Calculated properties

MgZrPtAg in F-43m, No. 216; r2SCAN; volume 18.0 Å³ per atom
Mg6PtGa2 in P-62m, No. 189; r2SCAN; volume 19.1 Å³ per atom